With r2SCAN, we obtain for O on the As site in AlAs (most favourable atomic arrangement for each defect charge) (remark: not checked against measurements) a transition level above valence band (0/-1) of 1.25 eV, a pressure coefficient of the transition level's height above the valence band (0/-1) of -18 meV/GPa and a pressure coefficient of the transition level's depth below the conduction band (0/-1) of -1 meV/GPa.